Calculated properties

* amorphous InGaZnO4, O atom (bonded to 1 In and 2 Ga; 2.94 Å from the defect) at an O vacancy holding two H (charge 0; as two H on metals; the missing O was bonded to 1 In and 2 Ga; nearest metals Ga at 2.0 Å, Ga at 2.0 Å, In at 2.4 Å, Zn at 2.9 Å and Zn at 3.0 Å): DFT-r2SCAN (remark: such values missed their lab check; a learned potential made the glass) quadrupole coupling C_Q of ¹⁷O 5.74 MHz, field-gradient asymmetry η 0.30